Formula  System  Functional  Remark  XPS chemical shift ΔE<sub>b</sub> of the In 3d level relative to its mean in the defect-free film [eV]
amorphous InGaZnO4 (cooled at 3 K/ps)  In atom (with a share of the trapped electrons; neighbours O at 2.16, 2.30, 2.33 and 2.42 Å; nearest metal Zn at 2.66 Å; 3.46 Å from the defect) at interstitial H (charge -1; as a hydroxyl; nearest metals Zn at 2.3 Å, Zn at 2.6 Å, Zn at 2.6 Å, In at 2.7 Å and Zn at 2.9 Å)  HSE06 ΔSCF on r²SCAN geometries  not checked against measurements; a learned potential made the glass; metals trap two of the electrons, and in HSE06 such forms are almost never as stable as charge +1; includes a lasting rearrangement of the glass; without the cell's charged background, about 0.2 eV higher per unit of positive charge  -0.15